Calculated properties

compound	case	functional	remark	result
Al diffusion along the Σ7 (321)[-111] symmetric tilt grain boundary in bcc Mo	-	PBEsol	the same calculation in r2SCAN missed its lab check	E<sub>a</sub> along [-111], with any defect formation energy included 1.82 eV; E<sub>a</sub> along [1-45], with any defect formation energy included 3.40 eV; activation energy in the easiest direction minus the bulk value -2.45 eV; activation enthalpy of s·δ·D<sub>gb</sub> relative to volume diffusion, lowest-energy direction -2.79 eV
F diffusing along the (11-24)[1-100] STGB of hcp Ru	-	r²SCAN	this method missed its lab check	E<sub>a</sub> along [1-100], with any defect formation energy included 1.30 eV; E<sub>a</sub> along [22-4-3], with any defect formation energy included 1.31 eV; activation energy in the easiest direction minus the bulk value -0.64 eV; activation enthalpy of s·δ·D<sub>gb</sub> relative to volume diffusion, lowest-energy direction -2.51 eV
Sn diffusion within the Σ5 symmetric tilt grain boundary with (310) boundary plane and [001] tilt axis in fcc Rh	-	r²SCAN	this method missed its lab check; may depend on the cell's width	E<sub>a</sub> along [1-30], with any defect formation energy included 1.87 eV; activation energy in the easiest direction minus the bulk value -1.55 eV; activation enthalpy of s·δ·D<sub>gb</sub> relative to volume diffusion, lowest-energy direction -2.07 eV
Ti diffusion along the Σ5 (210)[001] symmetric tilt grain boundary in fcc Cu	-	RPBE	the same calculation in r2SCAN missed its lab check	E<sub>a</sub> along [001], with any defect formation energy included 0.85 eV; E<sub>a</sub> along [1-20], with any defect formation energy included 1.32 eV
carbon diffusion along the CSL heterointerface of Rh(111) and N-terminated TaN(0001) in the WC structure	16:13 lattice match, 13.9° rotation, strains of 1.5% and 1.5% in TaN	r²SCAN	this method missed its lab check; an idealized interface	E<sub>a</sub> along [-101], with any defect formation energy included 1.36 eV; E<sub>a</sub> along [1-21], with any defect formation energy included 1.36 eV; activation energy in the easiest direction minus the bulk value -0.25 eV; activation enthalpy of s·δ·D<sub>gb</sub> relative to volume diffusion, lowest-energy direction -0.53 eV
S interface diffusion at the Cu(111) ∥ α-quartz SiO<sub>2</sub>(0001) CSL interface (O-terminated)	4:1 lattice match, 0° rotation, strains of 2.8% and 2.8% in SiO<sub>2</sub>	RPBE	the same calculation in r2SCAN missed its lab check; an idealized interface	E<sub>a</sub> along [-101], with any defect formation energy included 0.98 eV; E<sub>a</sub> along [1-21], with any defect formation energy included 0.98 eV
Cu diffusion along the Σ13 (510)[001] symmetric tilt grain boundary in fcc Al	-	r²SCAN	this method missed its lab check	E<sub>a</sub> along [001], with any defect formation energy included 0.49 eV
Ti diffusion along the Σ5 (210)[001] symmetric tilt grain boundary in fcc Ir	-	PBEsol	the same calculation in r2SCAN missed its lab check	E<sub>a</sub> along [001], with any defect formation energy included 3.11 eV; E<sub>a</sub> along [1-20], with any defect formation energy included 3.30 eV; activation energy in the easiest direction minus the bulk value -1.68 eV; activation enthalpy of s·δ·D<sub>gb</sub> relative to volume diffusion, lowest-energy direction -1.80 eV
O diffusion along the coincidence interface of Mo(110) with two sheets of graphene	matched at 16:22 surface cells, rotated by 6.2°, graphene strained by -0.1% and -2.6%	rev-vdW-DF2	the same calculation in r2SCAN missed its lab check; an idealized interface	E<sub>a</sub> along [-111], with any defect formation energy included 1.72 eV; E<sub>a</sub> along [1-12], with any defect formation energy included 1.72 eV
Ta atom migration along the coincidence-matched Ir(111)/TiN(111) heterointerface with Ti-terminated TiN	16:13 lattice match, 13.9° rotation, strains of 0.8% and 0.8% in TiN	RPBE	the same calculation in r2SCAN missed its lab check; an idealized interface; metastable, as the host can rebuild around the defect	E<sub>a</sub> along [-101], with any defect formation energy included 3.60 eV; E<sub>a</sub> along [1-21], with any defect formation energy included 3.60 eV; activation energy in the easiest direction minus the bulk value -0.52 eV; activation enthalpy of s·δ·D<sub>gb</sub> relative to volume diffusion, lowest-energy direction -0.35 eV
antimony interfacial diffusion at the coincidence-lattice interface of Ru(0001) against Ti-terminated TiN(111)	16:13 lattice match, 13.9° rotation, strains of 0.3% and 0.3% in TiN	r²SCAN	this method missed its lab check; an idealized interface	E<sub>a</sub> along [2-1-10], with any defect formation energy included 3.74 eV; E<sub>a</sub> along [01-10], with any defect formation energy included 3.74 eV; activation energy in the easiest direction minus the bulk value -0.99 eV; activation enthalpy of s·δ·D<sub>gb</sub> relative to volume diffusion, lowest-energy direction -1.86 eV
interphase-boundary diffusion of H along the coincidence-matched Cu(111)/Ru(0001) interface	commensurate 13:12 supercell, rotated 16.1°, with Ru strained -2.7%/-2.7%	r²SCAN	this method missed its lab check; an idealized interface	E<sub>a</sub> along [-101], with any defect formation energy included 0.36 eV; E<sub>a</sub> along [1-21], with any defect formation energy included 0.36 eV; activation energy in the easiest direction minus the bulk value 0.00 eV; activation enthalpy of s·δ·D<sub>gb</sub> relative to volume diffusion, lowest-energy direction -0.34 eV